Calculated properties

rev-vdW-DF2 gives tetragonal Th2AsP2 (space group P4/nmm) an enthalpy of formation of -1.32 eV per atom.
DFT-r2SCAN predicts that tetragonal TaFe2Te4 (space group P-42m) has an enthalpy of formation of -0.19 eV per atom.
DFT-r2SCAN gives Ruddlesden-Popper Sr2TiO4 (space group I4/mmm) an enthalpy of formation of -3.35 eV per atom. Measurements on it find a formation enthalpy of -2287.4 kJ/mol (298 K).
r2SCAN+rVV10 gives spinel cadmium manganite an enthalpy of formation of -1.92 eV per atom.
DFT-r2SCAN predicts that RbNa2Zn3As3 (space group P6322) has an enthalpy of formation of -0.51 eV per atom.
DFT-PBE predicts that ScPd2Ga (space group Fm-3m) has an enthalpy of formation of -0.86 eV per atom.
r2SCAN+rVV10 predicts that orthorhombic hafnium nitride bromide (space group Pmmn) has an enthalpy of formation of -1.93 eV per atom.
r2SCAN+D4 gives orthorhombic Ge2H6BrCl (space group Pmc2_1) an enthalpy of formation of -0.19 eV per atom.